[r²SCAN] Cs2In2(Te4O10)(TeO3)2 (#2): 24 component of the elastic stiffness tensor in Voigt notation = -1.9 GPa, 25 component of the elastic stiffness tensor in Voigt notation = -1.4 GPa, 26 component of the elastic stiffness tensor in Voigt notation = 7.1 GPa, 34 component of the elastic stiffness tensor in Voigt notation = 2.0 GPa, 35 component of the elastic stiffness tensor in Voigt notation = -3.0 GPa, 36 component of the elastic stiffness tensor in Voigt notation = 3.7 GPa